[MACE-MPA-0 (machine-learned potential)] AsIn4PSb2 [Amm2], at 1 GPa: average volume per atom = 31.4 Å³/atom
[DFT (LDA)] O6SnV2 [P-31m], collinear AFM, moments changing sign from one (0001) plane to the next (remark: doubtful: it includes the strain energy of another functional's geometry): ΔE with respect to the FM-initialized state = 3.87 meV per V atom
[PET-MAD-S 1.6 (machine-learned potential)] CMoSiTi [R3m]: VRH shear modulus G = 99.75 GPa, Hill Young's modulus E_H = 252.5 GPa, C11 = 279.7 GPa, C12 = 100.1 GPa, C13 = 131.2 GPa, C33 = 351.4 GPa
[DFT (r2SCAN)] GeLi2Se4Sr [I-42m]: average volume per atom = 24.4 Å³/atom